First-principles data

Calculations on the gas-phase dissociative electron attachment e⁻ + SiF2(OiPr) → SiF2⁻ + OiPr with B2GP-PLYP-D3(BJ)//ωB97X-D3(BJ) (remark: not checked against measurements) yield a 0 K thermochemical threshold energy of 2.74 eV. Calculations on the gas-phase dissociative ionization e⁻ + RuCpMe(CO)2 → RuCpMe(CO) + CO⁺ + 2 e⁻ with B2GP-PLYP-D3(BJ)//ωB97X-D3(BJ) (remark: not checked against measurements) yield a 0 K thermochemical threshold energy of 16.36 eV. Calculations on H⁻ production by DEA to gas-phase BH2(NH3) with BH(NH3) as the neutral fragment with PBE0-D3(BJ)//ωB97X-D3(BJ) (remark: not checked against measurements; a ground state's spin is unsure) yield a 0 K thermochemical threshold energy of 3.72 eV. Calculations on the electron-induced dipolar dissociation of gaseous IF6 into F⁻ and IF5⁺ with PBE0-D3(BJ)//ωB97X-D3(BJ) (remark: not checked against measurements) yield a 0 K thermochemical threshold energy of 10.42 eV. Calculations on the gas-phase ion-pair formation e⁻ + P(vinyl) → P⁻ + C2H3⁺ + e⁻ with CCSD(T)//ωB97X-D3(BJ) (remark: not checked against measurements) yield a 0 K thermochemical threshold energy of 11.48 eV. With CCSD(T)//ωB97X-D3(BJ), we obtain for the gas-phase dissociative ionization e⁻ + SiH3(dmae) → SiH3 + dmae⁺ (rearranged) + 2 e⁻ (dmae: 2-dimethylaminoethoxo) (remark: not checked against measurements) a 0 K thermochemical threshold energy of 9.55 eV. With CCSD(T)//ωB97X-D3(BJ), we obtain for dissociative ionization of gaseous BOF into BF + O⁺ + 2 e⁻ by electron impact (remark: not checked against measurements) a 0 K thermochemical threshold energy of 20.79 eV. Calculations on the gas-phase ion-pair formation e⁻ + ZnMeF → ZnMe⁺ + F⁻ + e⁻ with ωB97M-V//ωB97X-D3(BJ) (remark: not checked against measurements) yield a 0 K thermochemical threshold energy of 9.44 eV. With PBE0-D3(BJ)//ωB97X-D3(BJ), we obtain for the reaction CFI3(g) + e⁻ → CFI2⁺(g) + I(g) + 2e⁻ a 0 K thermochemical threshold energy of 9.44 eV. Calculations on the gas-phase ion-pair formation e⁻ + AlMe2(SiCl3) → AlMe(SiCl3)⁺ + CH3⁻ + e⁻ with ωB97M-V//ωB97X-D3(BJ) (remark: not checked against measurements) yield a 0 K thermochemical threshold energy of 10.04 eV. With ωB97M-V//ωB97X-D3(BJ), we obtain for dissociative ionization of gaseous MoOBr into MoBr + O⁺ + 2 e⁻ by electron impact (remark: not checked against measurements) a 0 K thermochemical threshold energy of 19.78 eV. Calculations on the gas-phase dissociative electron attachment e⁻ + MgMe(OH) → Mg(OH) + CH3⁻ with r2SCAN-D4//ωB97X-D3(BJ) (remark: not checked against measurements) yield a 0 K thermochemical threshold energy of 2.58 eV. With CCSD(T)//ωB97X-D3(BJ), we obtain for the gas-phase dissociative ionization e⁻ + InMe2(OiPr) → InMe(OiPr) + CH3⁺ + 2 e⁻ (remark: not checked against measurements) a 0 K thermochemical threshold energy of 12.47 eV. With B2GP-PLYP-D3(BJ)//ωB97X-D3(BJ), we obtain for the gas-phase dissociative electron attachment e⁻ + AlH2(vinyl) → AlH(vinyl)⁻ + H (remark: not checked against measurements) a 0 K thermochemical threshold energy of 2.58 eV. Calculations on the reaction GaFCl2(g) + e⁻ → GaCl2⁺(g) + F(g) + 2e⁻ with B2GP-PLYP-D3(BJ)//ωB97X-D3(BJ) (remark: not checked against measurements) yield a 0 K thermochemical threshold energy of 13.28 eV. Calculations on the gas-phase dissociative electron attachment e⁻ + TaO(NH2)3 → TaO(NH2)2⁻ + NH2 with CCSD(T)//ωB97X-D3(BJ) (remark: not checked against measurements) yield a 0 K thermochemical threshold energy of 3.50 eV. Calculations on the gas-phase ion-pair formation e⁻ + AlMeBr → AlBr⁺ + CH3⁻ + e⁻ with r2SCAN-D4//ωB97X-D3(BJ) (remark: not checked against measurements) yield a 0 K thermochemical threshold energy of 10.54 eV. With r2SCAN-D4//ωB97X-D3(BJ), we obtain for F⁻ production by DEA to gas-phase SO2F with SO2 as the neutral fragment (remark: not checked against measurements) a 0 K thermochemical threshold energy of -1.12 eV. With ωB97M-V//ωB97X-D3(BJ), we obtain for the gas-phase dissociative electron attachment e⁻ + AlH(SiMe3) → Al(SiMe3)⁻ + H (remark: not checked against measurements) a 0 K thermochemical threshold energy of 1.76 eV. With B2GP-PLYP-D3(BJ)//ωB97X-D3(BJ), we obtain for I⁻ production by DEA to gas-phase C2H5I with C2H5 as the neutral fragment (parent molecule: iodoethane) (remark: not checked against measurements) a 0 K thermochemical threshold energy of -0.63 eV. With PBE0-D3(BJ)//ωB97X-D3(BJ), we obtain for Br atom elimination from RuBr3 upon gas-phase electron capture to leave the RuBr2⁻ anion (remark: not checked against measurements) a 0 K thermochemical threshold energy of -0.57 eV. Calculations on the gas-phase dissociative ionization e⁻ + YCl3(AsH3) → YCl2(AsH3) + Cl⁺ + 2 e⁻ with B2GP-PLYP-D3(BJ)//ωB97X-D3(BJ) (remark: not checked against measurements) yield a 0 K thermochemical threshold energy of 18.62 eV. With B2GP-PLYP-D3(BJ)//ωB97X-D3(BJ), we obtain for the gas-phase dissociative ionization e⁻ + NbMe4 → NbMe3 + CH3⁺ + 2 e⁻ (remark: not checked against measurements) a 0 K thermochemical threshold energy of 12.66 eV. With ωB97M-V//ωB97X-D3(BJ), we obtain for dissociative electron capture by CF3OCF=CF2 in the gas phase to give CF2OCFCF2⁻ and atomic fluorine (parent molecule: perfluoro(methyl vinyl ether)) (remark: not checked against measurements) a 0 K thermochemical threshold energy of 3.25 eV. With CCSD(T)//ωB97X-D3(BJ), we obtain for the gas-phase dissociative electron attachment e⁻ + ZrEt → Zr + C2H5⁻ (remark: not checked against measurements; a ground state's spin is unsure; an atom's spin-orbit lowering may be too small) a 0 K thermochemical threshold energy of 2.61 eV. With PBE0-D3(BJ)//ωB97X-D3(BJ), we obtain for the gas-phase dissociative electron attachment e⁻ + Ge(OH) → Ge⁻ + OH (remark: not checked against measurements) a 0 K thermochemical threshold energy of 2.83 eV. With ωB97M-V//ωB97X-D3(BJ), we obtain for the CO⁺ + Co(SiCl3)(CO) + 2e⁻ fragmentation channel of gas-phase Co(SiCl3)(CO)2 under electron impact (remark: not checked against measurements; a ground state's spin is unsure) a 0 K thermochemical threshold energy of 14.99 eV. With PBE0-D3(BJ)//ωB97X-D3(BJ), we obtain for the gas-phase dissociative ionization e⁻ + CH2=CMeCOOMe → CH3C(CH2)CO2 + CH3⁺ + 2 e⁻ (parent molecule: methyl methacrylate) a 0 K thermochemical threshold energy of 13.51 eV. With PBE0-D3(BJ)//ωB97X-D3(BJ), we obtain for the gas-phase dissociative electron attachment e⁻ + AsCl2(NHMe) → AsCl2 + NHMe⁻ (remark: not checked against measurements) a 0 K thermochemical threshold energy of 2.41 eV. With B2GP-PLYP-D3(BJ)//ωB97X-D3(BJ), we obtain for H atom elimination from MgH(OH) upon gas-phase electron capture to leave the Mg(OH)⁻ anion (remark: not checked against measurements) a 0 K thermochemical threshold energy of 1.81 eV. With r2SCAN-D4//ωB97X-D3(BJ), we obtain for F⁻ production by DEA to gas-phase RuF2(CO)4 with RuF(CO)4 as the neutral fragment (remark: not checked against measurements) a 0 K thermochemical threshold energy of 0.66 eV. Calculations on the gas-phase dissociative ionization e⁻ + TaMeCl4 → TaCl4 + CH3⁺ + 2 e⁻ with r2SCAN-D4//ωB97X-D3(BJ) (remark: not checked against measurements) yield a 0 K thermochemical threshold energy of 12.41 eV.